DFT (r2SCAN) predicts that SnHgF₆ (R3̄, #148) (keeping the HgPbF₆ lattice) has a nearest-neighbor distance averaged over all atoms of 2.021 Å and a ⟨dNN⟩ (Sn site, 6-fold coordination) of 1.980 Å.
DFT (r2SCAN) predicts that CaCu2C2 (Fddd) (on the lattice of CaRu2C2) has a nearest-neighbor distance averaged over all atoms of 2.171 Å and a ⟨dNN⟩ (Cu site, 4-fold coordination) of 2.050 Å.
DFT (r2SCAN) gives cubic ZnO₂ (-4.5% biaxial strain parallel to (001), zero out-of-plane strain) a nearest-neighbor distance averaged over all atoms of 1.643 Å, a minimum distance from Zn to its nearest neighbors of 2.006 Å and a longest Zn bond length in the first coordination shell of 2.077 Å.
DFT (r2SCAN) gives TiTaN₂ (Pmn2₁, #31) (keeping the TaWN₂ lattice) a nearest-neighbor distance averaged over all atoms of 2.002 Å and a ⟨dNN⟩ (Ti site, 4-fold coordination) of 2.026 Å.
DFT (PBEsol) predicts that Co3CuAl2 (P4mm) (+3% biaxial strain in the (001) plane, other dimensions held) has a nearest-neighbor distance averaged over all atoms of 2.469 Å, a minimum distance from Cu to its nearest neighbors of 2.519 Å and a longest Cu bond length in the first coordination shell of 3.026 Å.
DFT (r2SCAN) gives PtRu₂Sc₃ (Cmmm, #65) (keeping the Sc₃Ru₂Ni lattice) a nearest-neighbor distance averaged over all atoms of 2.724 Å and a ⟨dNN⟩ (Pt site, 8-fold coordination) of 2.776 Å.
DFT (r2SCAN) gives columbite TiO₂ (+5.4% [001]/[100] shear strain) a nearest-neighbor distance averaged over all atoms of 1.872 Å, a minimum distance from O to its nearest neighbors of 1.857 Å and a longest O bond length in the first coordination shell of 2.122 Å.
r2SCAN+D3(BJ) gives Mg3AlGaSe6 (R3m) (+3% uniaxial strain along [1-100], other dimensions held) a nearest-neighbor distance averaged over all atoms of 2.522 Å, a minimum distance from Al to its nearest neighbors of 2.623 Å and a longest Al bond length in the first coordination shell of 2.759 Å.
DFT (r2SCAN) predicts that FeAl3 (P42/mnm) (on the lattice of FeIn3) has a nearest-neighbor distance averaged over all atoms of 2.617 Å and a mean radius of the first coordination shell around the aluminum site of 2.645 Å.
hybrid DFT (HSE06) predicts that Ca₄OS₃ (Pmn2₁, #31) (+2.4% [100]/[010] shear strain) has a nearest-neighbor distance averaged over all atoms of 2.437 Å, a minimum distance from O to its nearest neighbors of 2.270 Å and a longest O bond length in the first coordination shell of 2.340 Å.
DFT (r2SCAN) gives CdZnSSe (Pmm2) (+2.4% biaxial strain in the (001) plane, other dimensions held) a nearest-neighbor distance averaged over all atoms of 2.477 Å, a minimum distance from Se to its nearest neighbors of 2.497 Å and a longest Se bond length in the first coordination shell of 2.665 Å.
DFT (r2SCAN) gives HfPd₅ (Cmmm, #65) (keeping the Pd₅Zn lattice) a nearest-neighbor distance averaged over all atoms of 2.715 Å and a ⟨dNN⟩ (Hf site, 12-fold coordination) of 2.740 Å.